a Ge dangling bond (backed by three O) near the interface of GeO2 on Ge(001), 3.7 Å into the amorphous GeO2 from interface 2, total charge +1, reaction: Ge-H + H on an anion → bare Ge + H2 / HSE06 (remark: one path at one site in one model; not checked against measurements) / initial-state energy relative to the isolated neutral dangling bond, gas-phase H2 and a hole at the Ge valence-band maximum -1.19 eV / ΔE_TS relative to a lone neutral dangling bond, H2 gas and a hole at E_v of Ge 0.29 eV / final-state energy relative to the isolated neutral dangling bond, gas-phase H2 and a hole at the Ge VBM 0.25 eV